Calculated properties

Formula & System & Functional & Remark & Result \\
\hline
the first intermediate in the aqueous cleavage of the Ta-O bond of TaO(OH)2-OTaO(OH)2 (a cluster model of Ta2O5) by F⁻ & 4 further explicit waters, etchant at 1 mol/L, a path on which the metal first binds the new group; at this point: with the bond whole and a new group other than water on the metal & B3LYP-D4/C-PCM & - & length of the Ta–O bond to the leaving group 1.877 Å; interatomic distance between Ta and F in the new bond 1.999 Å; entering group–reaction centre–leaving group bond angle 166 deg \\
single layer of NbOI$_2$-structured TaOBrI with Br and I alternating on the bridging sites and the metal atoms paired across Br & geometry optimization started from a polar phase & r2SCAN+rVV10 & not checked against measurements; it has no polar well & Ta–O separation, Ta with coordination 6 1.93 Å; Ta–Br separation, Ta with coordination 6 2.59 Å; Ta–I separation, Ta with coordination 6 2.87 Å \\